Calculations on Re3Si2Te6 (P-31c) with PBEsol yield a mean atomic volume of 22.6 A^3/atom.